DFT results

When the reaction O-Ni(iPr-amd)* + H2 → O-NiH* + HiPr-amd (co-reactant's ligand exchange; following O-H* + Ni(iPr-amd)2 → O-Ni(iPr-amd)* + HiPr-amd; the grafted Ni is bonded to one O and one OH of the surface; iPr-amd = N,N'-diisopropylacetamidinato) on hydroxylated (101) surface of α-cristobalite SiO2, 4.9 OH nm⁻², all single silanols (surface supercell of 1.63 nm²) is calculated with r²SCAN+rVV10 (remark: this method missed its lab check on barriers; a spin crossing wasn't calculated; the reference surface isn't in its lowest form; the reference surface relaxed to a lower form; the saddle may be that of another motion), the ΔE‡ measured from the infinitely separated reactants is 0.61 eV, the energy barrier of the reverse surface reaction, from adsorbed products is 1.17 eV and the energetic span of the reaction path, desorption included (largest rise from any state to a later one) is 1.94 eV.
When the reaction B-C + HBr → B-Br + H-C of one molecule with one B-C bond in amorphous SiBCN with 8% H (modelled as Si28B24N54C8H10) (at one 1.61 Å bond picked for a low transition state and for a low product, with the attacked B bonded to 2 N and 1 C, and the leaving C to 4 B at angles of 109°, 111° and 118° to the bond) is calculated with r²SCAN on r²SCAN+rVV10 geometries (remark: barely checked against measurements; the glass is a bond-switching model; this glass's gap and easiest reactions may be those of defects; probably about 0.2 eV too low, to judge by coupled cluster on molecules), the transition-state energy relative to the gas-phase molecule and pristine glass is 1.76 eV and the activation energy Ea from the lowest-energy pre-reaction state at the bond is 2.16 eV.
We ran RPBE//r²SCAN+rVV10 on the etch step (*Si)2SiI2 + I(g) → (*Si)SiI3 + *Si• (I• breaking the Si-Si back bond; once the site has reacted with 1 HI) on Si(111), with one H on each top Si atom (1.15 nm² cell) (remark: r2SCAN+rVV10 missed its lab check on barriers; a barrierless path may exist; a lower path may exist; its electronic state is in doubt; semilocal DFT tends to lower or remove radicals' barriers; the path was followed in a higher electronic state; without the halogen atom's spin-orbit coupling) and found that its relative energy of the transition state, with the separated reactants as zero is 0.51 eV.
We ran r²SCAN+rVV10 on the reaction B-O + CH3OH → B-OCH3 + H-O of one molecule with one B-O bond in BPSG with an atomic ratio B:P:Si = 3:2:14 (modeled as Si28B6P4O75) (for cleavage of an individual 1.38 Å B–O bond chosen for a low-lying transition state, target B bearing 3 O, departing O shared by 1 B and 1 Si, bridging angle 127°) (remark: barely checked against measurements; the glass is a bond-switching model; probably about 0.2 eV too low, to judge by coupled cluster on molecules) and found that its transition-state energy relative to the gas-phase molecule and pristine glass is 0.30 eV and its activation energy Ea from the lowest-energy pre-reaction state at the bond is 0.98 eV.
We ran PBE0-D3(BJ) on r²SCAN+rVV10 geometries on the reaction Sn-O + H2O → Sn-OH + H-O of one molecule with one Sn-O bond in ZnSnO3 in the amorphous state (one 2.29 Å Sn–O bond selected for low product energy, attacked Sn with 6 O neighbours, leaving O with 2 Zn and 2 Sn neighbours at 97°, 102° and 133° to the bond) (remark: barely checked against measurements; a learned potential made the glass; other bonds change too; probably about 0.2 eV too low, to judge by coupled cluster on molecules; the search is unsure in glasses with a metal; the attacked bond doesn't fully break) and found that its transition-state energy relative to the gas-phase molecule and pristine glass is 1.37 eV and its activation energy Ea from the lowest-energy pre-reaction state at the bond is 1.72 eV.